Simulation summary

At the PBEsol ΔSCF on HSE06 geometries level, an O atom (bonded to 1 Al at 1.86 Å and 2 Zr at 2.09 to 2.14 Å; 2.3 Å from the defect's centre; 0.1 Å into the amorphous ZrO2 from the interface) at an O vacancy (charge +2; 1.8 Å into the amorphous ZrO2 from the interface) in a stack of all-amorphous ZrO$_2$-on-Al$_2$O$_3$ stack (remark: atoms' shifts narrowly missed their lab check; one small model of the interface; includes a wider rearrangement of the stack) shows a core-level O 1s binding-energy shift (relative to the same atom without the defect) of 0.75 eV, an initial-state part of the O 1s shift (relative to the same atom without the defect) of 0.80 eV and a final-state (screening) part of the O 1s shift (relative to the same atom without the defect) of -0.05 eV.